Simulation summary

- copper(I) telluride (space group #15): DFT (PBE) minimum distance from Cu to any other atom 2.503 Å